{"formula": "Ruddlesden-Popper SrLa2Al2O7", "case": "partner: Ni(111)", "xc": "r2SCAN", "r²SCAN adhesion energy per unit area on nickel (111) [J/m2]": 0.98, "wetting ratio Wad/2γ with Ni(111) (r²SCAN)": 0.23, "interfacial energy with Ni(111) (r2SCAN) [J/m2]": 2.13}